Crystal & System & Theory & Remark & Result \\
\hline
SiH$_3$N(CH$_3$)$_2$* splitting into N(CH$_3$)$_2$* and SiH$_3$* on the (112) facet of tetragonal MoSi$_2$, Si-terminated, with 6.5 Br per nm² preadsorbed & lateral cell area: 1.24 nm² & harmonic transition-state theory on optB88-vdW//rev-vdW-DF2 & the same calculation in rev-vdW-DF2 missed its lab check on clean surfaces' barriers; the layer has a lower arrangement that the search missed; the barrier may be too high, as the path starts above the reactants' lowest state; the surface itself rearranges; may be too fast, as any rise to the separated fragments isn't counted & log10 of the reaction probability per collision from the gas (300 °C, if the layer doesn't block it) -17.7 \\
reaction Ru(CH2CHCHCH2)(PhEt)* → Ru(PhEt)* + CH2CHCHCH2* on Ru(10-15) precovered with 1.2 PhEt per nm² & 1.69 nm² cell, PhEt: ethylbenzene & harmonic transition-state theory on r2SCAN+rVV10//rev-vdW-DF2 & the same calculation in rev-vdW-DF2 missed its lab check on clean surfaces' barriers; the barrier may be too high, as the path starts above the reactants' lowest state; the saddle has no imaginary mode on a rigid slab; may be too fast, as any rise to the separated fragments isn't counted & log10 of the reaction probability per collision from the gas (300 °C, if the layer doesn't block it) 0.0 \\
the reaction CH3CH2OH* → CH3CH2O* + H* on Rh(111) precovered with 3.0 PF3 per nm² & 1.01 nm² cell & harmonic transition-state theory on r2SCAN+rVV10//rev-vdW-DF2 & the same calculation in rev-vdW-DF2 missed its lab check on clean surfaces' barriers; any barrier to entering the layer is left out; the slab's lower magnetic state isn't used & log10 of the reaction probability per collision from the gas (300 °C, if the layer doesn't block it) -0.9 \\
reaction Mo((CH3)3CN)2Cl2* → Mo((CH3)3CN)2Cl* + Cl* on Mo(110) precovered with 6.8 Cl per nm² & lateral cell area: 1.75 nm² & harmonic transition-state theory on r2SCAN+rVV10//rev-vdW-DF2 & the same calculation in rev-vdW-DF2 missed its lab check on clean surfaces' barriers; an earlier saddle may be higher; may be too fast, as any rise to the separated fragments isn't counted & log10 of the reaction probability per collision from the gas (300 °C, if the layer doesn't block it) 0.0 \\
the reaction Co(iPr-amd)2* → Co(iPr-amd)* + iPr-amd* on Co/Si-terminated CoSi(100) precovered with 5.1 Cl per nm² & 1.56 nm² cell, iPr-amd: N,N'-diisopropylacetamidinate & harmonic transition-state theory on RPBE//rev-vdW-DF2 & the surface itself rearranges; the layer rearranges into a higher form than its reference, and a lower one may exist; a lower path may have been missed; no saddle was found on the path; may be too fast, as any rise to the separated fragments isn't counted; may be bound too weakly, as this method favours another spin & log10 of the reaction probability per collision from the gas (300 °C, if the layer doesn't block it) -59.7 \\
reaction TiCpCl3* → TiCl3* + (Cp)* on Al-terminated γ-TiAl(110) precovered with 3.7 CH3CH(CH2)CH3 per nm² & lateral cell area: 1.37 nm² & harmonic transition-state theory on RPBE//rev-vdW-DF2 & the surface itself rearranges; the layer rearranges into a higher form than its reference, and a lower one may exist; may include a further rebuilding of the surface; no saddle, and the path may rise further; may be too fast, as any rise to the separated fragments isn't counted & log10 of the reaction probability per collision from the gas (300 °C, if the layer doesn't block it) -40.8 \\
reaction CoCp(CO)2* → Co(CO)2* + (Cp)* on Si-terminated CoSi2(111) precovered with 2.0 (Cp) per nm² & lateral cell area: 1.49 nm² & harmonic transition-state theory on RPBE//rev-vdW-DF2 & the layer rearranges into a higher form than its reference, and a lower one may exist; the search may have missed a lower arrangement of the layer; any barrier to entering the layer is left out; DFT didn't follow the whole path; may be too fast, as any rise to the separated fragments isn't counted & log10 of the reaction probability per collision from the gas (300 °C, if the layer doesn't block it) -19.0 \\
the reaction Ir(C2H4)2(Cp)* → Ir(C2H4)2* + (Cp)* on Ir(111) precovered with 5.6 NH per nm² & 1.61 nm² cell & harmonic transition-state theory on RPBE//rev-vdW-DF2 & counts from the reactant's rearranged layer; the search may have missed a lower arrangement of the layer; a lower path, on which other bonds change too, may exist; the saddle is mainly another motion than the bond's breaking; may be too fast, as any rise to the separated fragments isn't counted & log10 of the reaction probability per collision from the gas (300 °C, if the layer doesn't block it) -28.9 \\
reaction Ti(C6H6)2* → Ti(cyclo[CCHCHCHCHCH])(C6H6)* + H* on Si-terminated C54-TiSi2(111) precovered with 13.2 H per nm² & lateral cell area: 1.82 nm² & harmonic transition-state theory on rev-vdW-DF2 & this method missed its lab check on clean surfaces' barriers; the layer has a lower arrangement that the search missed; the surface itself rearranges; counts from the reactant's rearranged layer; the search may have missed a lower arrangement of the layer; may include a further rebuilding of the surface; any barrier to entering the layer is left out; may be too fast, as any rise to the separated fragments isn't counted & log10 of the reaction probability per collision from the gas (300 °C, if the layer doesn't block it) -5.1 \\
decomposition of adsorbed WOF$_4$ to adsorbed WOF$_3$ and adsorbed F on silicon-terminated tetragonal WSi$_2$(112) with 14.5 extra silicon atoms preadsorbed per square nanometer & lateral cell area: 1.24 nm² & harmonic transition-state theory on r2SCAN+rVV10//rev-vdW-DF2 & the same calculation in rev-vdW-DF2 missed its lab check on clean surfaces' barriers; the search may have missed a lower arrangement of the layer; may be too fast, as any rise to the separated fragments isn't counted & log10 of the reaction probability per collision from the gas (300 °C) -0.4 \\
reaction Al(N(CH3)2)3* → Al(N(CH3)2)2* + N(CH3)2* on Al-terminated θ-CuAl2(001) precovered with 21.9 Cu per nm² & lateral cell area: 1.83 nm² & harmonic transition-state theory on rev-vdW-DF2 & this method missed its lab check on clean surfaces' barriers; the layer has a lower arrangement that the search missed; the surface itself rearranges; the layer rearranges into a lower form than its reference; the layer is metastable; may be too fast, as any rise to the separated fragments isn't counted & log10 of the reaction probability per collision from the gas (300 °C) 0.0 \\
reaction Ru(dmbd)(CO)3* → Ru(dmbd)(CO)2* + CO* on Al-terminated RuAl(100) precovered with 14.9 Al per nm² & 1.61 nm² cell, dmbd: 2,3-dimethylbutadiene & harmonic transition-state theory on r2SCAN+rVV10//rev-vdW-DF2 & the same calculation in rev-vdW-DF2 missed its lab check on clean surfaces' barriers; the saddle has no imaginary mode on a rigid slab; the surface itself rearranges; the layer is metastable; the saddle is mainly another motion than the bond's breaking; may be too fast, as any rise to the separated fragments isn't counted & log10 of the reaction probability per collision from the gas (300 °C) 0.0 \\